Simulation summary

With PW91, we obtain for tetragonal zircon BiVO4(1 1 0) surface (7.7 Å thick film) an electron affinity χ of 5.31 eV.
With PBEsol, we obtain for Mg3P2(1 1 1) surface in No. 224 (6.9 Å thick film) an electron affinity χ of 2.91 eV.
Calculations on LuScSbBi(11-20) surface in No. 160 (6.4 Å thick film) with PBE yield an electron affinity χ of 4.00 eV.
Calculations on vacancy-ordered double perovskite Cs2SnCl6(1 1 1) surface (12.4 Å thick film) with PBE yield an electron affinity χ of 4.15 eV.